Computed values

[r2SCAN+SOC] In2Te (Cmcm): formation energy per atom = -0.26 eV per atom [measured: In2Te (phase not stated): formation enthalpy -19 kcal/mol (298 K)]